When Remeika phase Y3Co4Ge13 is calculated with DFT-r2SCAN, the average Bader charge of Y is 1.68 e, the average Bader charge of Co is -0.44 e and the average Bader charge of Ge is -0.25 e.

We ran DFT-r2SCAN on Ta3Rh4Cu (space group #51) and found that its average Bader charge of Ta is 1.25 e, its average Bader charge of Rh is -0.92 e and its average Bader charge of Cu is -0.05 e.

When PdGa12Al6 (space group #148) is calculated with DFT-r2SCAN, the average Bader charge of Pd is -0.61 e, the average Bader charge of Ga is -0.41 e and the average Bader charge of Al is 0.93 e.

We ran DFT-r2SCAN on GdH3 (space group #194) and found that its average Bader charge of Gd is 1.87 e and its average Bader charge of H is -0.62 e.